Calculations on the etch step (*O)3SiF + HF(g) → (*O)2SiF2 + *OH (HF breaking the Si-O back bond) on amorphous SiO$_{2}$ surface with 4.1 OH nm⁻² (at a site where one Si atom starts bonded to F at 1.59, O at 1.60, O at 1.63, O at 1.63 Å, 1.45 nm² cell) with transition-state theory on RPBE//r²SCAN+rVV10 (remark: r2SCAN+rVV10 missed its lab check on barriers; one patch of a glass that a learned potential made; one site of one small amorphous model; the reference surface relaxed to a lower form; the surface is metastable, as it has a lower form) yield a log10 of the rate constant (s⁻¹) from the adsorbed state at 25 °C of -5.7 and a log10 of the rate constant (s⁻¹) from the adsorbed state at 250 °C of 2.1.